Task: estimate the r2SCAN result for Nb1 O9 V1 W1 (space group P3m1, trigonal) (remark: doubtful).
Answer: mean bond length between the V site and its 6 nearest neighbours 1.874 Å

Task: estimate the r2SCAN result for Ca2HfVSb4 (space group P2/m).
Answer: mean bond length between the V site and its 6 nearest neighbours 2.826 Å

Task: estimate the r²SCAN+rVV10 result for HfVS2Se2 (space group C2/m).
Answer: mean bond length between the V site and its 6 nearest neighbours 2.493 Å

Q: What does r2SCAN give for TiVTa2C4 (space group P2/m)?
A: The mean bond length between the V site and its 6 nearest neighbours is 2.151 Å.

Q: What does r2SCAN give for Ti2VMoC4 (space group P2/m)?
A: The mean bond length between the V site and its 6 nearest neighbours is 2.118 Å.

Q: What does r2SCAN give for Hf1 N4 V1 Zr2 (space group P2/m, monoclinic)?
A: The mean bond length between the V site and its 6 nearest neighbours is 2.226 Å.

Q: What does r²SCAN+D3(BJ) give for W2VS3Se3 (space group Cm)?
A: The mean bond length between the V site and its 6 nearest neighbours is 2.377 Å.